Crystal, Space group, Case, Functional, Remark, γ_surf [J/m^2]
Cu3NiLa3 (001), C2/m, 14.5-Å-thick slab, DFT-PBEsol, -, 1.06
TlCrVI6, P312, "(11-20) surface, 3.5 Å film", DFT-PBEsol, doubtful: a label or description may not fit the structure that was computed, 0.20
AgCs2Cl (001), Cmcm, 14.6-Å-thick slab, hybrid DFT (HSE06), doubtful: it includes the strain energy of another functional's geometry, 0.15
Sn2In5 (001), C2/m, 22.1-Å-thick slab, MS-B86bl, doubtful: it includes the strain energy of another functional's geometry, 0.40